compound; symmetry; system; method; remark; result
SnHf2SiO8; I-4m2; -; r2SCAN; -; V/N 11.9 A^3/atom
KCdCl3; Pm-3m; neutral Cd vacancy, 40-atom cell; PBEsol; -; "calculated maximum gap around the Fermi energy 2.375 eV; calculated energy of the lowest unoccupied state relative to the highest occupied state 0.000 eV"
FeMnB2; -; (100) thin film, about 7 Å thick (on the ordered crystal's own axes), with Ru for the outermost Fe; PBEsol; -; "density of electronic states g(E) within roughly 0.2 eV on either side of the Fermi level 0.467 states/eV per atom; electron spin polarization in an energy window around EF -54.53 %; maximum local spin moment 2.519 μB"
Ti2C; Fd-3m; (001) surface, 4.3 Å film; PBEsol; -; IP 3.85 eV
PbSnGe2Si20; P1; -; HSE06; doubtful: it includes the strain energy of another functional's geometry; energy relative to the composition-weighted average of SnGeSi10 and PbGeSi10 in their Cm forms -0.085 meV atom⁻¹
AlInSb2(11-20) surface; R3m; 11.2 Å film; PBEsol; -; "nearest-neighbor distance averaged over all atoms 2.699 angstrom; film thickness t from the outermost nuclear positions 9.773 angstrom; separation of the closest pair of atoms 2.655 angstrom"
LiScO2; P41212; (001) surface, 8.2 Å film; PBEsol; -; calculated direct gap Eg,dir 3.483 eV
CSi3; P3m1; As_Si defect (site 6 of 6), 1 in 24; PET-OMat-S (machine-learned potential); -; energy of substitution 0.16 eV